LaOF (lanthanum oxyfluoride) in Fddd, ion: F, by: vacancy; the learned potential PET-MAD (on structures that it relaxed and DFT didn't); MLIP energy barrier for fluorine migration via the vacancy mechanism 0.43 eV; MLIP migration energy for three-dimensional vacancy-mediated F diffusion 0.43 eV